We ran PBEsol on MgLi4GeO4 (C2/m, No. 12) (P = 2.5 GPa) and found that its unit cell dimension a is 11.29 Å, its b-axis length is 2.976 Å, its c-axis lattice parameter is 5.561 Å, its crystal density is 3.467 g cm⁻³, its mean distance to the closest neighbouring atom is 1.957 Å and its shortest center-to-vertex distance in the Li coordination polyhedron is 1.901 Å.
We ran r²SCAN on Cr3Mo4TiN8 (P3m1, No. 156) (P = 4 GPa) and found that its unit cell dimension a is 2.795 Å, its c-axis lattice parameter is 21.71 Å, its crystal density is 7.909 g cm⁻³, its mean distance to the closest neighbouring atom is 2.086 Å, its shortest center-to-vertex distance in the N coordination polyhedron is 2.022 Å and its maximum first-shell N–neighbour separation r_max is 2.203 Å.
We ran PBE+U on NiCaNa2F7 (Ima2, No. 46) and found that its unit cell dimension a is 11.09 Å, its b-axis length is 7.595 Å and its c-axis lattice parameter is 7.785 Å.
When InCuLi2As2 (R3m, No. 160) (P = 10 GPa) is calculated with PBEsol, the unit cell dimension a is 4.052 Å, the c-axis lattice parameter is 20.25 Å, the crystal density is 5.918 g cm⁻³, the mean distance to the closest neighbouring atom is 2.402 Å and the mean distance between the indium site and the 10 closest atoms is 2.842 Å.
We ran PBEsol on TiV3Co4Si4 (Pm) (+1.6% uniaxial strain along [100]) and found that its unit cell dimension a is 6.024 Å, its b-axis length is 3.532 Å, its c-axis lattice parameter is 6.760 Å, its crystal density is 6.336 g cm⁻³, its mean distance to the closest neighbouring atom is 2.322 Å and its shortest center-to-vertex distance in the Si coordination polyhedron is 2.216 Å.
We ran PBEsol on Al2GaB3N6 (Cm, No. 8) (uniaxial [100] strain of +1.5%) and found that its unit cell dimension a is 10.73 Å, its b-axis length is 2.821 Å, its c-axis lattice parameter is 6.814 Å, its crystal density is 4.010 g cm⁻³, its mean distance to the closest neighbouring atom is 1.670 Å and its shortest center-to-vertex distance in the Ga coordination polyhedron is 1.845 Å.
When PbGeCSi (R3m) (at 4 GPa) is calculated with PBEsol, the unit cell dimension a is 3.100 Å, the c-axis lattice parameter is 24.59 Å, the crystal density is 7.786 g cm⁻³, the mean distance to the closest neighbouring atom is 2.170 Å, the shortest center-to-vertex distance in the Si coordination polyhedron is 1.847 Å and the maximum first-shell Si–neighbour separation r_max is 1.847 Å.
When VBaCsF7 (Cmcm, No. 63) is calculated with PBE+U, the unit cell dimension a is 7.430 Å, the b-axis length is 11.66 Å and the c-axis lattice parameter is 9.015 Å.
When Nb (Im-3m, No. 229) is calculated with r²SCAN, the unit cell dimension a is 3.302 Å, the crystal density is 8.574 g cm⁻³ and the mean distance to the closest neighbouring atom is 2.859 Å. In experiments on it, a = 3.299 Å (298 K) and the density is 8.6 g/cm³ (fibre).
When 19H-SiC (P3m1) (-1.5% biaxial strain in the (0001) plane) is calculated with r²SCAN, the unit cell dimension a is 3.031 Å, the c-axis lattice parameter is 47.96 Å, the crystal density is 3.315 g cm⁻³, the mean distance to the closest neighbouring atom is 1.863 Å, the shortest center-to-vertex distance in the C coordination polyhedron is 1.862 Å and the maximum first-shell C–neighbour separation r_max is 1.890 Å. In the lab, unstrained SiC (19H, P3m1) shows a = 3.08, c = 47.85 Å. In the lab, unstrained SiC (α, P63mc) shows a density of 3.2 g/cm³ (ceramic, sintered).
When WNb3O8 (Immm, No. 71) (P = 20 GPa) is calculated with PBEsol, the unit cell dimension a is 5.515 Å, the b-axis length is 6.835 Å, the c-axis lattice parameter is 6.852 Å, the crystal density is 7.593 g cm⁻³ and the mean distance to the closest neighbouring atom is 1.949 Å.
We ran PBE on Cd2Zn3MgO6 (Cm, No. 8) ((100)-plane biaxial strain: -2%) and found that its unit cell dimension a is 12.75 Å, its b-axis length is 3.328 Å, its c-axis lattice parameter is 7.870 Å, its crystal density is 5.539 g cm⁻³, its mean distance to the closest neighbouring atom is 2.024 Å and its shortest center-to-vertex distance in the Cd coordination polyhedron is 2.194 Å.